Calculated properties

InGaZnO4 (amorphous, low density, 5.53 g/cm³), In atom (bonded to 6 O at 2.06 to 2.30 Å), defect-free, quenched sample 8 by DFT (r2SCAN) (remark: such values missed their lab check, which had only other elements; a learned potential made the glass) → quadrupole coupling constant C_Q of ¹¹⁵In -204 MHz, EFG asymmetry parameter η 0.69